Q: What does PBE+D4 give for ordered Mg0.5Zn0.5O [P-4m2, #115] ((001) biaxial strain, ε = -2%)?
A: The atomic volume is 12 Å³/atom.

Q: What does DFT-r2SCAN give for Ba3 Hf1 O7 Ti1 [I4mm, #107]?
A: The atomic volume is 15 Å³/atom.

Q: What does optB86b-vdW give for Ta4Al3Ru [Im-3m]?
A: The atomic volume is 16 Å³/atom.

Task: estimate the DFT-PBEsol result for Al6 Ga1 P7 [Cm, #8] ((010) biaxial strain, ε = -3%).
Answer: atomic volume 20 Å³/atom

Task: estimate the DFT-PBEsol result for Ga2 N6 Sc1 Y3 [Cm, #8].
Answer: atomic volume 15 Å³/atom

Task: estimate the PET-MAD-S 1.6 (machine-learned potential) result for ordered Sn0.5Ge0.5 [P63/mmc, #194] (remark: doubtful: it relaxed to a cell whose proportions differ from the given one's by over 8%).
Answer: atomic volume 25 Å³/atom

Q: What does DFT-r2SCAN give for Rb2TaCl6 [Fm-3m]?
A: The atomic volume is 28 Å³/atom.

Q: What does GFN1-xTB (tight binding) give for ordered GaP0.4As0.6 [R3m, #160] ((0001) biaxial strain, ε = -4.5%)?
A: The atomic volume is 22 Å³/atom.